First-principles data

SevenNet-0 (machine-learned potential) predicts that CaGa₃Al [I4mm] (at a pressure of 8 GPa) has an average volume per atom of 18.4 Å3/atom. DFT (r2SCAN) gives Sr₄SbBr₅ [C2/m] an average ε∞ of 3.578 and a zero-frequency electronic refractive index (directional average) of 1.892. DFT (r2SCAN) predicts that Ba₂LuPO₆ [Fm-3m] (remark: without LO-TO splitting) has a highest phonon wavenumber at q = 0 (without LO–TO splitting) of 755 cm⁻¹. AM05 predicts that CsIBr₂ [R-3m] has an electron band mass of 0.82 m_0. DFT (r2SCAN) gives hexagonal ZrO (+1.6% axial strain in the [1-100] direction) a lowest zone-center optical phonon frequency (negative if imaginary) of 189.2 cm⁻¹. BLYP predicts that FeIr₂Al₃ [P4/mmm] has a density of states within about 0.2 eV of the Fermi energy of 0.487 states/eV per atom and a largest atomic spin magnetic moment of 0.003 μB. PET-MAD-S 1.6+D3(BJ) (machine-learned potential) predicts that AgAlSiSe₄ [I-4] has an incompressibility of 40 GPa. PET-MAD-S 1.6 (machine-learned potential) predicts that MgCd5S2Te4 [P3m1] has an average volume per atom of 31.4 Å3/atom. PET-MAD-S 1.6 (machine-learned potential) gives Pb₅SnS₅Se [P3m1] (+2.4% biaxial strain parallel to (0001)) (remark: without LO-TO splitting) a highest phonon wavenumber at q = 0 (without LO–TO splitting) of 237 cm⁻¹. PET-OMAD-S (machine-learned potential) gives SrSnTeO6 [P312] (remark: without LO-TO splitting) a highest phonon wavenumber at q = 0 (without LO–TO splitting) of 651 cm⁻¹. DFT (PBEsol) predicts that MgGaAlO₄ [Imma] (constrained to the MgInAlO₄ lattice) (remark: without LO-TO splitting) has a highest phonon wavenumber at q = 0 (without LO–TO splitting) of 620 cm⁻¹. DFT (PBEsol) gives BePb₂SSe₂ [P-3m1] a lowest zone-center optical phonon frequency (negative if imaginary) of -83.93 cm⁻¹. revTPSS gives Sn₃Ge₄C [P3m1] (-1% axial strain in the [0001] direction) a density of states within about 0.2 eV of the Fermi energy of 0.127 states/eV per atom. PET-MAD-S 1.6 (machine-learned potential) predicts that GeSi₃ [P-6m2] has an average volume per atom of 20.8 Å3/atom. DFT-LDA gives CaLa2Mg [P4/mmm] a density of states within about 0.2 eV of the Fermi energy of 0.969 states/eV per atom and a Fermi velocity averaged over the Fermi surface of 2.804 10⁵ m/s. PET-MAD-S 1.6 (machine-learned potential) gives Hg₃ZnTe₄ [I-42m] an average volume per atom of 33.6 Å3/atom. hybrid DFT (HSE06) predicts that Ti₃NiPd₂Ge₃ [Amm2] has a density of states within about 0.4 eV of the Fermi energy of 0.364 states/eV per atom, a Voigt–Reuss–Hill shear modulus of 75.50 GPa, a Young's modulus E in the Hill approximation of 197.2 GPa, a max. Γ phonon freq. (computed cell) of 286.6 cm⁻¹, a mixing energy relative to TiPdGe and TiNiGe in the P-62m structure of 1.618 meV per atom and a ν (Hill average) of 0.306. OFR2 predicts that Ta₂Al₃Sn [Fmmm] has an average volume per atom of 21.4 Å3/atom. HSE12s predicts that BaMgB₂O₅ [C2] ((100) biaxial strain, ε∥ = +1%, ε⊥ = 0) has a lowest zone-center optical phonon frequency (negative if imaginary) of 98.23 cm⁻¹. DFT (PBEsol) gives RbYRuH₆ [F-43m] (remark: without LO-TO splitting) a highest phonon wavenumber at q = 0 (without LO–TO splitting) of 1768 cm⁻¹. M08-HX gives ScAlN₂ [P4/nmm] (at a pressure of 3 GPa) a computed band gap Eg of 3.95 eV. DFT-LDA gives PbGe₉Si₂ [P3m1] an E_f of 0.11 eV atom⁻¹. DFT (r2SCAN) predicts that Cd₃SSe₂ [P31m] has a computed direct band gap of 1.206 eV. DFT (PBEsol) predicts that ZrGeO₄ [Cmmm] (-0.75% biaxial strain parallel to (010)) has a computed band gap Eg of 1.46 eV.